Relaxed structures from a DFT study of Ru on Ag's site at the 1/2⟨110⟩ edge dislocation in Ag (Fm-3m)

They can include metastable forms and reference structures, such as a clean host or a free molecule. Learned potentials proposed many of the starting structures, and made any amorphous part.

The defect in the dipole's cell (Ag743Ru), relaxed in PBEsol with the first 504 atoms held:
744
Lattice="44.7243 0 0 0.0742 28.0606 2.4825 0 0 9.93" pbc="T T T"
Ag 2.851 1.278 0.74
Ag 17.828 1.309 0.727
Ag 5.831 1.37 0.713
Ag 8.823 1.406 0.7
Ag 11.834 1.407 0.698
Ag 14.84 1.382 0.706
Ag 21.371 8.113 0.733
Ag 35.686 0.871 0.828
Ag 38.652 0.923 0.821
Ag 41.619 1.02 0.801
Ag 44.594 1.149 0.772
Ag 20.813 1.187 0.76
Ag 2.205 8.219 0.763
Ag 18.615 8.267 0.823
Ag 4.942 8.344 0.886
Ag 15.89 8.344 0.969
Ag 7.666 8.354 1.034
Ag 10.408 8.318 1.119
Ag 13.159 8.323 1.093
Ag 7.291 3.689 1.427
Ag 10.323 3.689 1.405
Ag 13.361 3.683 1.412
Ag 16.388 3.652 1.448
Ag 22.384 3.413 1.539
Ag 1.283 3.509 1.516
Ag 19.396 3.549 1.497
Ag 4.277 3.631 1.471
Ag 34.165 10.188 1.512
Ag 36.99 10.206 1.524
Ag 39.812 10.262 1.542
Ag 28.304 3.215 1.581
Ag 31.247 3.175 1.585
Ag 34.188 3.17 1.587
Ag 37.128 3.201 1.586
Ag 25.353 3.294 1.567
Ag 40.073 3.27 1.574
Ag 43.03 3.377 1.551
Ag 42.62 10.367 1.566
Ag 0.684 10.513 1.605
Ag 20.121 10.562 1.635
Ag 39.712 17.345 1.584
Ag 3.462 10.659 1.667
Ag 6.243 10.733 1.748
Ag 17.342 10.686 1.708
Ag 42.49 17.479 1.653
Ag 0.55 17.631 1.697
Ag 3.353 17.748 1.724
Ag 6.171 17.817 1.743
Ag 14.646 17.824 1.748
Ag 9.02 10.729 1.817
Ag 11.79 10.718 1.832
Ag 14.562 10.723 1.789
Ag 8.997 17.844 1.758
Ag 11.822 17.844 1.761
Ag 8.808 5.973 2.09
Ag 11.844 5.965 2.076
Ag 14.892 5.957 2.115
Ag 17.975 5.896 2.209
Ag 5.738 5.956 2.161
Ag 41.464 5.625 2.344
Ag 23.972 5.651 2.331
Ag 44.409 5.737 2.311
Ag 21.005 5.773 2.288
Ag 2.676 5.865 2.253
Ag 29.819 5.511 2.363
Ag 32.726 5.492 2.366
Ag 35.631 5.503 2.367
Ag 38.542 5.545 2.361
Ag 26.904 5.562 2.354
Ag 38.371 12.588 2.378
Ag 41.173 12.672 2.41
Ag 43.964 12.809 2.443
Ag 7.437 27.154 2.445
Ag 10.408 27.176 2.444
Ag 13.383 27.163 2.445
Ag 2.026 12.96 2.481
Ag 4.818 13.067 2.527
Ag 40.976 19.775 2.482
Ag 40.269 26.726 2.541
Ag 43.249 26.849 2.509
Ag 1.503 26.981 2.479
Ag 4.472 27.089 2.455
Ag 16.354 27.112 2.452
Ag 7.614 13.105 2.576
Ag 10.404 13.104 2.605
Ag 13.193 13.098 2.594
Ag 15.985 13.076 2.55
Ag 43.745 19.926 2.555
Ag 1.839 20.052 2.575
Ag 4.688 20.14 2.578
Ag 7.549 20.188 2.581
Ag 10.413 20.203 2.584
Ag 13.275 20.193 2.583
Ag 37.287 26.649 2.564
Ag 1.36 1.215 3.238
Ag 4.34 1.331 3.207
Ag 19.32 1.252 3.226
Ag 7.325 1.394 3.187
Ag 10.328 1.41 3.181
Ag 13.339 1.399 3.183
Ag 16.335 1.353 3.197
Ag 31.307 7.837 3.17
Ag 34.17 7.833 3.171
Ag 25.595 7.933 3.179
Ag 28.447 7.867 3.174
Ag 37.033 7.854 3.174
Ag 39.893 7.911 3.177
Ag 22.768 8.042 3.195
Ag 42.737 8.008 3.181
Ag 0.821 8.142 3.21
Ag 39.749 14.986 3.238
Ag 34.2 0.86 3.31
Ag 37.169 0.891 3.308
Ag 40.134 0.966 3.295
Ag 43.105 1.082 3.269
Ag 19.987 8.192 3.252
Ag 3.578 8.291 3.299
Ag 42.539 15.107 3.282
Ag 0.601 15.26 3.319
Ag 17.251 8.322 3.375
Ag 6.304 8.363 3.445
Ag 3.395 15.386 3.351
Ag 6.198 15.457 3.383
Ag 9.004 15.478 3.409
Ag 11.808 15.476 3.415
Ag 14.612 15.46 3.395
Ag 0.195 22.325 3.434
Ag 3.134 22.431 3.405
Ag 6.052 22.502 3.391
Ag 8.961 22.537 3.387
Ag 11.866 22.54 3.388
Ag 14.774 22.515 3.392
Ag 14.527 8.338 3.522
Ag 41.941 22.197 3.485
Ag 9.034 8.334 3.572
Ag 11.785 8.315 3.603
Ag 38.895 22.092 3.571
Ag 5.781 3.67 3.93
Ag 8.806 3.692 3.894
Ag 11.843 3.686 3.887
Ag 14.876 3.675 3.91
Ag 23.871 3.349 4.037
Ag 41.549 3.32 4.047
Ag 44.516 3.442 4.017
Ag 20.892 3.481 4.002
Ag 2.778 3.575 3.977
Ag 17.894 3.609 3.955
Ag 35.578 10.193 3.999
Ag 38.402 10.228 4.015
Ag 41.218 10.309 4.035
Ag 26.83 3.249 4.058
Ag 29.776 3.19 4.066
Ag 32.718 3.168 4.068
Ag 35.658 3.181 4.069
Ag 38.599 3.23 4.064
Ag 44.016 10.436 4.065
Ag 2.073 10.59 4.115
Ag 41.101 17.405 4.104
Ag 18.733 10.634 4.151
Ag 4.852 10.708 4.189
Ag 15.952 10.715 4.233
Ag 43.88 17.557 4.16
Ag 1.949 17.695 4.195
Ag 4.76 17.789 4.216
Ag 7.584 17.835 4.234
Ag 10.41 17.846 4.244
Ag 13.234 17.837 4.239
Ag 43.327 24.556 4.23
Ag 1.575 24.684 4.197
Ag 4.529 24.784 4.176
Ag 7.472 24.844 4.168
Ag 16.298 24.805 4.175
Ag 10.412 24.866 4.168
Ag 13.353 24.854 4.169
Ag 7.633 10.738 4.27
Ag 10.406 10.721 4.314
Ag 13.175 10.72 4.3
Ag 40.337 24.427 4.273
Ag 16.433 5.937 4.64
Ag 7.278 5.972 4.6
Ag 10.327 5.968 4.559
Ag 13.363 5.963 4.571
Ag 19.499 5.839 4.736
Ag 4.199 5.92 4.693
Ag 28.363 5.532 4.842
Ag 31.273 5.498 4.847
Ag 34.178 5.494 4.849
Ag 37.086 5.52 4.848
Ag 25.441 5.602 4.827
Ag 40.001 5.581 4.837
Ag 22.495 5.708 4.795
Ag 42.932 5.678 4.812
Ag 1.173 5.801 4.769
Ag 36.968 12.568 4.845
Ag 39.773 12.623 4.877
Ag 42.57 12.736 4.909
Ag 0.633 12.886 4.944
Ag 39.609 19.711 4.902
Ag 2.988 27.04 4.948
Ag 5.954 27.127 4.931
Ag 14.869 27.143 4.93
Ag 17.839 27.069 4.942
Ag 8.922 27.17 4.926
Ag 11.896 27.174 4.927
Ag 3.421 13.022 4.986
Ag 17.383 13.045 5.007
Ag 6.216 13.094 5.035
Ag 42.354 19.851 5.01
Ag 38.779 26.68 5.037
Ag 41.759 26.784 5.008
Ag 44.739 26.916 4.976
Ag 9.01 13.107 5.078
Ag 11.798 13.101 5.087
Ag 14.588 13.092 5.058
Ag 0.425 19.994 5.052
Ag 3.261 20.101 5.06
Ag 6.118 20.168 5.062
Ag 8.981 20.199 5.065
Ag 11.844 20.201 5.067
Ag 14.705 20.178 5.064
Ag 44.594 1.149 5.736
Ag 20.813 1.187 5.725
Ag 2.851 1.278 5.705
Ag 17.828 1.309 5.692
Ag 5.831 1.37 5.678
Ag 8.823 1.406 5.665
Ag 11.834 1.407 5.663
Ag 14.84 1.382 5.671
Ag 29.877 7.848 5.654
Ag 32.739 7.832 5.652
Ag 35.602 7.84 5.655
Ag 27.019 7.895 5.659
Ag 38.464 7.878 5.658
Ag 24.177 7.982 5.667
Ag 41.318 7.954 5.66
Ag 21.371 8.113 5.698
Ag 44.147 8.07 5.673
Ag 2.206 8.219 5.728
Ag 38.352 14.95 5.695
Ag 41.145 15.039 5.744
Ag 35.686 0.87 5.793
Ag 38.651 0.923 5.786
Ag 41.619 1.02 5.766
Ag 18.615 8.267 5.788
Ag 43.932 15.184 5.784
Ag 1.997 15.329 5.818
Ag 4.796 15.429 5.849
Ag 4.942 8.344 5.851
Ag 15.89 8.344 5.934
Ag 16.013 15.44 5.86
Ag 7.601 15.472 5.88
Ag 10.407 15.479 5.898
Ag 13.21 15.471 5.89
Ag 43.437 22.262 5.939
Ag 1.668 22.382 5.9
Ag 4.594 22.471 5.879
Ag 7.507 22.523 5.871
Ag 10.414 22.542 5.87
Ag 13.32 22.531 5.872
Ag 7.666 8.354 5.999
Ag 40.428 22.137 6.005
Ag 10.408 8.318 6.084
Ag 13.159 8.323 6.058
Ag 4.277 3.631 6.436
Ag 7.291 3.689 6.392
Ag 10.324 3.689 6.37
Ag 13.361 3.683 6.378
Ag 16.388 3.652 6.413
Ag 28.304 3.215 6.546
Ag 25.353 3.294 6.532
Ag 40.073 3.27 6.54
Ag 22.384 3.413 6.504
Ag 43.03 3.377 6.516
Ag 1.283 3.509 6.481
Ag 19.396 3.549 6.462
Ag 34.165 10.188 6.477
Ag 36.99 10.206 6.489
Ag 39.812 10.262 6.507
Ag 42.62 10.367 6.531
Ag 39.712 17.345 6.549
Ag 31.247 3.175 6.55
Ag 34.188 3.17 6.552
Ag 37.128 3.201 6.55
Ag 0.684 10.512 6.57
Ag 20.121 10.562 6.6
Ag 3.462 10.659 6.632
Ag 42.49 17.479 6.618
Ag 8.942 24.859 6.65
Ag 6.243 10.733 6.713
Ag 17.343 10.687 6.673
Ag 0.55 17.631 6.662
Ag 3.353 17.748 6.689
Ag 6.171 17.817 6.708
Ag 8.997 17.844 6.723
Ag 11.822 17.844 6.725
Ag 14.646 17.824 6.713
Ag 41.834 24.489 6.733
Ag 0.092 24.622 6.695
Ag 3.054 24.738 6.667
Ag 6.001 24.819 6.653
Ag 14.825 24.834 6.654
Ag 11.883 24.864 6.651
Ag 9.02 10.73 6.781
Ag 11.79 10.718 6.797
Ag 14.563 10.723 6.754
Ag 38.835 24.379 6.779
Ag 11.843 5.965 7.041
Ag 5.738 5.956 7.126
Ag 8.807 5.973 7.055
Ag 14.893 5.957 7.08
Ag 2.676 5.865 7.218
Ag 17.974 5.896 7.174
Ag 29.819 5.511 7.328
Ag 32.726 5.492 7.331
Ag 35.631 5.503 7.332
Ag 38.542 5.546 7.326
Ag 26.904 5.562 7.319
Ag 41.464 5.625 7.309
Ag 23.972 5.651 7.296
Ag 44.409 5.737 7.276
Ag 21.005 5.773 7.252
Ag 38.371 12.589 7.343
Ag 41.173 12.673 7.375
Ag 43.964 12.809 7.408
Ag 2.026 12.96 7.446
Ag 40.976 19.775 7.447
Ag 1.503 26.981 7.444
Ag 4.472 27.089 7.42
Ag 16.354 27.112 7.416
Ag 7.437 27.154 7.41
Ag 10.408 27.176 7.409
Ag 13.383 27.163 7.411
Ag 4.818 13.067 7.492
Ag 7.614 13.105 7.541
Ag 15.985 13.076 7.515
Ag 43.745 19.926 7.52
Ag 1.839 20.052 7.54
Ag 4.688 20.14 7.543
Ag 7.549 20.188 7.546
Ag 10.413 20.203 7.549
Ag 13.275 20.193 7.548
Ag 37.287 26.649 7.529
Ag 40.269 26.726 7.506
Ag 43.249 26.849 7.474
Ag 10.404 13.104 7.57
Ag 13.192 13.098 7.559
Ag 10.327 1.41 8.146
Ag 13.339 1.398 8.148
Ag 31.307 7.837 8.135
Ag 34.17 7.833 8.136
Ag 25.595 7.933 8.144
Ag 28.447 7.867 8.139
Ag 37.033 7.854 8.139
Ag 39.893 7.911 8.141
Ag 42.737 8.008 8.146
Ag 43.105 1.082 8.234
Ag 1.36 1.215 8.203
Ag 4.34 1.331 8.172
Ag 19.32 1.252 8.191
Ag 7.325 1.394 8.152
Ag 16.335 1.353 8.162
Ag 22.768 8.043 8.16
Ag 0.821 8.142 8.175
Ag 19.987 8.192 8.217
Ag 39.749 14.986 8.203
Ag 42.539 15.107 8.247
Ag 34.2 0.86 8.275
Ag 37.169 0.891 8.273
Ag 40.134 0.966 8.26
Ag 3.578 8.291 8.264
Ag 17.251 8.322 8.34
Ag 0.601 15.26 8.284
Ag 3.395 15.386 8.316
Ag 6.198 15.457 8.348
Ag 6.304 8.363 8.41
Ag 9.004 15.478 8.374
Ag 11.808 15.476 8.38
Ag 14.612 15.46 8.36
Ag 41.941 22.198 8.45
Ag 0.196 22.325 8.399
Ag 3.134 22.43 8.37
Ag 6.052 22.502 8.356
Ag 8.961 22.537 8.352
Ag 11.866 22.54 8.353
Ag 14.774 22.515 8.357
Ag 9.034 8.333 8.537
Ag 14.527 8.338 8.487
Ag 38.895 22.092 8.536
Ag 11.785 8.315 8.568
Ag 2.778 3.575 8.942
Ag 17.894 3.609 8.92
Ag 5.782 3.67 8.895
Ag 8.805 3.692 8.86
Ag 11.843 3.686 8.852
Ag 14.877 3.675 8.874
Ag 26.83 3.249 9.023
Ag 29.776 3.19 9.031
Ag 32.718 3.168 9.033
Ag 35.658 3.181 9.034
Ag 38.599 3.23 9.029
Ag 23.871 3.349 9.002
Ag 41.55 3.319 9.012
Ag 44.516 3.442 8.982
Ag 20.893 3.481 8.967
Ag 35.578 10.193 8.964
Ag 38.402 10.228 8.98
Ag 41.218 10.309 9
Ag 44.016 10.436 9.03
Ag 2.073 10.59 9.08
Ag 18.732 10.634 9.116
Ag 41.101 17.405 9.068
Ag 43.88 17.557 9.124
Ag 4.529 24.783 9.141
Ag 7.472 24.844 9.133
Ag 16.298 24.805 9.14
Ag 10.413 24.866 9.133
Ag 13.353 24.854 9.134
Ag 4.852 10.708 9.154
Ag 7.633 10.737 9.235
Ag 15.952 10.715 9.198
Ag 1.949 17.695 9.159
Ag 4.761 17.789 9.18
Ag 7.584 17.835 9.198
Ag 10.41 17.847 9.208
Ag 13.234 17.837 9.203
Ag 40.337 24.427 9.238
Ag 43.327 24.556 9.195
Ag 1.575 24.684 9.162
Ag 10.405 10.721 9.279
Ag 13.175 10.721 9.265
Ag 10.328 5.968 9.524
Ag 13.363 5.963 9.535
Ag 16.434 5.937 9.606
Ag 7.278 5.973 9.566
Ag 1.173 5.801 9.734
Ag 19.5 5.839 9.701
Ag 4.199 5.92 9.658
Ag 28.363 5.532 9.807
Ag 31.273 5.498 9.812
Ag 34.178 5.494 9.814
Ag 37.086 5.52 9.813
Ag 25.441 5.602 9.792
Ag 40.001 5.581 9.802
Ag 22.495 5.708 9.76
Ag 42.932 5.678 9.777
Ag 36.968 12.568 9.81
Ag 39.773 12.623 9.842
Ag 42.57 12.736 9.874
Ag 0.633 12.886 9.909
Ag 39.609 19.711 9.866
Ag 44.739 26.916 9.94
Ag 2.988 27.04 9.912
Ag 5.954 27.127 9.895
Ag 14.869 27.143 9.894
Ag 17.839 27.069 9.906
Ag 8.921 27.17 9.89
Ag 11.896 27.174 9.892
Ag 3.421 13.022 9.951
Ag 17.383 13.045 9.972
Ag 6.216 13.094 10
Ag 9.01 13.106 10.043
Ag 14.588 13.092 10.023
Ag 42.354 19.851 9.974
Ag 0.425 19.994 10.016
Ag 3.261 20.101 10.024
Ag 6.118 20.168 10.026
Ag 8.981 20.199 10.029
Ag 11.844 20.201 10.031
Ag 14.705 20.178 10.028
Ag 38.779 26.68 10.001
Ag 41.759 26.784 9.972
Ag 11.798 13.101 10.052
Ag 29.877 7.848 10.619
Ag 32.739 7.832 10.617
Ag 35.602 7.84 10.62
Ag 27.019 7.895 10.624
Ag 38.464 7.878 10.623
Ag 24.177 7.982 10.632
Ag 41.318 7.954 10.625
Ag 44.147 8.07 10.638
Ag 38.352 14.95 10.66
Ag 41.145 15.039 10.708
Ag 43.932 15.184 10.748
Ag 1.997 15.329 10.782
Ag 4.796 15.429 10.813
Ag 16.014 15.439 10.824
Ag 7.601 15.472 10.844
Ag 4.595 22.471 10.843
Ag 7.507 22.523 10.835
Ag 10.414 22.542 10.834
Ag 13.32 22.531 10.836
Ag 10.406 15.479 10.862
Ag 13.21 15.471 10.854
Ag 43.437 22.262 10.903
Ag 1.668 22.382 10.864
Ag 40.428 22.137 10.969
Ag 3.054 24.739 11.631
Ag 6.002 24.819 11.617
Ag 14.825 24.834 11.618
Ag 8.943 24.859 11.614
Ag 11.883 24.864 11.615
Ag 38.835 24.379 11.743
Ag 41.834 24.489 11.697
Ag 0.092 24.622 11.659
Ag 26.768 0.942 0.817
Ag 29.737 0.879 0.826
Ag 32.712 0.857 0.827
Ag 23.796 1.051 0.792
Ag 28.516 10.223 1.528
Ag 31.34 10.193 1.514
Ag 25.702 10.292 1.552
Ag 22.904 10.408 1.586
Ag 25.848 17.406 1.59
Ag 23.063 17.521 1.655
Ag 20.276 17.667 1.698
Ag 17.467 17.769 1.728
Ag 30.017 19.7 2.218
Ag 32.773 19.717 2.151
Ag 35.522 19.692 2.204
Ag 32.761 12.556 2.338
Ag 35.566 12.557 2.349
Ag 38.249 19.675 2.345
Ag 27.154 12.617 2.384
Ag 29.957 12.571 2.352
Ag 24.357 12.714 2.42
Ru 27.317 19.676 2.36
Ag 21.568 12.854 2.458
Ag 18.78 12.996 2.5
Ag 24.605 19.815 2.483
Ag 25.292 26.748 2.535
Ag 22.304 26.885 2.501
Ag 19.325 27.015 2.47
Ag 21.817 19.961 2.553
Ag 18.988 20.079 2.574
Ag 16.136 20.155 2.579
Ag 31.27 26.624 2.572
Ag 34.284 26.623 2.571
Ag 28.274 26.66 2.562
Ag 31.375 14.934 3.152
Ag 34.163 14.927 3.154
Ag 36.954 14.932 3.187
Ag 25.789 15.025 3.24
Ag 28.583 14.954 3.19
Ag 28.252 0.906 3.305
Ag 31.224 0.862 3.31
Ag 25.283 0.992 3.289
Ag 22.304 1.118 3.26
Ag 22.999 15.149 3.286
Ag 20.211 15.298 3.326
Ag 17.415 15.407 3.36
Ag 20.631 22.356 3.426
Ag 17.693 22.454 3.402
Ag 26.648 22.08 3.543
Ag 23.606 22.229 3.476
Ag 29.708 22.065 3.639
Ag 32.77 22.068 3.676
Ag 35.814 22.061 3.656
Ag 32.774 17.316 3.92
Ag 35.543 17.3 3.95
Ag 29.927 10.205 4.001
Ag 32.753 10.187 3.993
Ag 24.301 10.344 4.049
Ag 27.108 10.252 4.021
Ag 30.007 17.307 3.954
Ag 38.322 17.309 4.025
Ag 27.229 17.355 4.009
Ag 21.51 10.482 4.09
Ag 24.445 17.441 4.105
Ag 21.668 17.596 4.162
Ag 18.872 17.723 4.196
Ag 16.058 17.802 4.221
Ag 22.226 24.589 4.22
Ag 19.253 24.714 4.19
Ag 31.243 24.338 4.34
Ag 34.294 24.342 4.345
Ag 25.224 24.448 4.266
Ag 28.216 24.36 4.315
Ag 37.327 24.351 4.318
Ag 31.395 19.716 4.646
Ag 34.147 19.712 4.646
Ag 28.665 19.693 4.741
Ag 28.556 12.586 4.85
Ag 31.36 12.559 4.824
Ag 34.163 12.555 4.824
Ag 36.884 19.674 4.75
Ag 25.754 12.656 4.885
Ag 22.96 12.777 4.921
Ag 25.966 19.737 4.885
Ag 20.175 12.931 4.961
Ag 23.212 19.886 5.007
Ag 26.781 26.7 5.034
Ag 23.798 26.816 4.999
Ag 20.815 26.951 4.967
Ag 20.409 20.025 5.05
Ag 17.566 20.121 5.059
Ag 29.769 26.638 5.051
Ag 32.777 26.619 5.053
Ag 35.789 26.631 5.051
Ag 29.979 14.939 5.649
Ag 32.768 14.931 5.631
Ag 35.558 14.927 5.649
Ag 27.185 14.982 5.692
Ag 24.393 15.076 5.746
Ag 26.768 0.943 5.783
Ag 29.738 0.881 5.791
Ag 32.711 0.856 5.792
Ag 23.794 1.054 5.758
Ag 21.607 15.226 5.79
Ag 18.815 15.36 5.825
Ag 22.112 22.295 5.928
Ag 19.158 22.409 5.895
Ag 16.232 22.488 5.877
Ag 25.124 22.161 5.993
Ag 28.189 22.08 6.095
Ag 37.351 22.067 6.101
Ag 31.248 22.068 6.153
Ag 34.287 22.064 6.156
Ag 31.388 17.314 6.411
Ag 34.157 17.309 6.41
Ag 28.517 10.221 6.493
Ag 31.339 10.193 6.479
Ag 25.702 10.29 6.517
Ag 28.613 17.316 6.461
Ag 36.931 17.297 6.466
Ag 25.836 17.38 6.544
Ag 22.903 10.408 6.551
Ag 23.06 17.518 6.619
Ag 20.272 17.666 6.664
Ag 17.466 17.768 6.692
Ag 23.719 24.519 6.721
Ag 20.736 24.655 6.686
Ag 17.773 24.764 6.663
Ag 29.733 24.347 6.816
Ag 32.774 24.345 6.83
Ag 35.812 24.342 6.817
Ag 26.718 24.399 6.778
Ag 32.77 19.72 7.113
Ag 30.026 19.696 7.177
Ag 35.519 19.692 7.169
Ag 27.154 12.613 7.348
Ag 29.957 12.571 7.317
Ag 32.761 12.557 7.304
Ag 35.566 12.557 7.315
Ag 27.311 19.695 7.325
Ag 38.246 19.676 7.309
Ag 24.357 12.711 7.385
Ag 21.568 12.855 7.423
Ag 19.326 27.015 7.435
Ag 18.78 12.997 7.466
Ag 24.588 19.808 7.452
Ag 21.815 19.962 7.519
Ag 18.989 20.079 7.538
Ag 16.137 20.155 7.545
Ag 31.271 26.625 7.537
Ag 34.286 26.624 7.536
Ag 28.274 26.665 7.528
Ag 25.288 26.754 7.5
Ag 22.307 26.883 7.465
Ag 31.374 14.934 8.119
Ag 34.162 14.928 8.117
Ag 22.303 1.119 8.225
Ag 36.954 14.933 8.153
Ag 25.788 15.018 8.204
Ag 28.581 14.951 8.152
Ag 28.252 0.904 8.271
Ag 31.224 0.862 8.276
Ag 25.283 0.991 8.254
Ag 23 15.148 8.254
Ag 20.213 15.3 8.29
Ag 17.416 15.407 8.326
Ag 23.606 22.231 8.438
Ag 20.63 22.357 8.392
Ag 17.692 22.454 8.367
Ag 26.636 22.113 8.521
Ag 29.717 22.061 8.621
Ag 32.77 22.068 8.644
Ag 35.815 22.061 8.618
Ag 29.999 17.31 8.915
Ag 32.771 17.315 8.885
Ag 35.542 17.301 8.915
Ag 29.927 10.205 8.966
Ag 32.752 10.188 8.958
Ag 24.301 10.345 9.014
Ag 27.108 10.251 8.987
Ag 27.223 17.33 8.986
Ag 38.321 17.31 8.99
Ag 21.511 10.485 9.055
Ag 24.449 17.444 9.071
Ag 21.67 17.598 9.126
Ag 18.872 17.724 9.162
Ag 16.058 17.802 9.186
Ag 25.212 24.457 9.233
Ag 22.224 24.59 9.185
Ag 19.251 24.715 9.155
Ag 31.252 24.342 9.309
Ag 34.295 24.342 9.311
Ag 28.224 24.359 9.283
Ag 37.327 24.351 9.282
Ag 31.395 19.712 9.617
Ag 34.146 19.711 9.609
Ag 36.884 19.675 9.716
Ag 28.555 12.587 9.814
Ag 31.359 12.56 9.79
Ag 34.162 12.556 9.788
Ag 25.755 12.657 9.85
Ag 28.658 19.672 9.757
Ag 22.962 12.78 9.888
Ag 20.175 12.931 9.926
Ag 25.957 19.744 9.899
Ag 20.815 26.952 9.931
Ag 23.209 19.891 9.978
Ag 20.407 20.027 10.014
Ag 17.566 20.122 10.024
Ag 29.77 26.639 10.015
Ag 32.779 26.622 10.02
Ag 35.789 26.631 10.017
Ag 26.781 26.698 9.999
Ag 23.795 26.819 9.966
Ag 29.975 14.944 10.616
Ag 32.766 14.933 10.596
Ag 35.556 14.928 10.614
Ag 27.185 14.981 10.663
Ag 24.399 15.088 10.715
Ag 21.609 15.226 10.755
Ag 18.817 15.361 10.791
Ag 16.231 22.488 10.843
Ag 22.112 22.298 10.896
Ag 19.157 22.41 10.859
Ag 25.12 22.169 10.963
Ag 28.149 22.045 11.062
Ag 31.249 22.065 11.117
Ag 34.291 22.064 11.121
Ag 37.351 22.067 11.067
Ag 28.607 17.33 11.44
Ag 31.382 17.317 11.376
Ag 34.154 17.31 11.374
Ag 36.93 17.297 11.431
Ag 17.772 24.765 11.629
Ag 26.721 24.392 11.74
Ag 23.717 24.522 11.69
Ag 20.734 24.657 11.65
Ag 29.727 24.34 11.773
Ag 32.77 24.342 11.796
Ag 35.813 24.342 11.783
